Calculated properties

1. slab model of the monoclinic HfO2 (-111) surface (P21/c, free-standing, 5 cation layers), pristine surfaces, ε_biaxial = +3%: r²SCAN+rVV10 (remark: this method missed its lab check) change from the bulk in the spacing between cation layers 1 and 2 (counted from the surface, mean of both faces) 0.3 %, change from the bulk in the spacing between cation layers 2 and 3 (counted from the surface, mean of both faces) -0.1 %
2. slab model of the monoclinic ZrO2 (111) surface (P21/c, free-standing, 5 cation layers), O adatoms bound as peroxide, 1 per 49 Å² on each surface: r²SCAN+rVV10 (remark: not checked against measurements) change from the bulk in the spacing between cation layers 1 and 2 (counted from the surface, mean of both faces) -0.2 %, change from the bulk in the spacing between cation layers 2 and 3 (counted from the surface, mean of both faces) 0.4 %
3. slab model of the monoclinic Hf0.5Zr0.5O2 (-101) surface (P21/c, free-standing, 8 cation layers), 2 H2O adsorbed on each side of the slab per 35 Å² cell, alternating Hf and Zr cation planes: r²SCAN+rVV10 (remark: not checked against measurements) change from the bulk in the spacing between cation layers 1 and 2 (counted from the surface, mean of both faces) -4.2 %, change from the bulk in the spacing between cation layers 2 and 3 (counted from the surface, mean of both faces) 1.9 %, change from the bulk in the spacing between cation layers 3 and 4 (counted from the surface, mean of both faces) 0.1 %, change from the bulk in the spacing between cation layers 4 and 5 (counted from the surface, mean of both faces) -0.1 %
4. a free-standing (110) film of 10 cation layers cut from rock salt (Fm-3m) MgO, 2×2 cell, with 5 H2O taken up on each face per 50 Å² cell: r²SCAN+rVV10 (remark: not checked against measurements) change from the bulk in the spacing between cation layers 1 and 2 (counted from the surface, mean of both faces) 4.9 %, change from the bulk in the spacing between cation layers 2 and 3 (counted from the surface, mean of both faces) -1.9 %, change from the bulk in the spacing between cation layers 3 and 4 (counted from the surface, mean of both faces) 0.8 %, change from the bulk in the spacing between cation layers 4 and 5 (counted from the surface, mean of both faces) -0.3 %, change from the bulk in the spacing between cation layers 5 and 6 (counted from the surface, mean of both faces) 0.3 %